r²SCAN+D3(BJ) predicts that a free-standing 2D crystal of monoclinic Pt2S3Se in #10 (1 layer) has an IP of 6.37 eV.
DFT-r2SCAN predicts that a (010)-oriented monoclinic LuYO4 surface in #8 (5.4 Å film) has an E_vac − E_CBM of 1.29 eV.
OFR2 predicts that the neutral F vacancy (VF) (site 1 of 2) in orthorhombic LiH2AsOF6 in #74 (44-atom cell) (remark: doubtful: differences from other cells or methods may come from unequal k-meshes, smearings or other settings) has a largest atomic spin magnetic moment of 0.293 μ_B.
r²SCAN+D3(BJ)-ATM+SOC gives a (0001)-oriented rhombohedral Sc4Ir2Rh surface in #166 (14.6 Å film) a surface energy σ of 1.35 J m-2.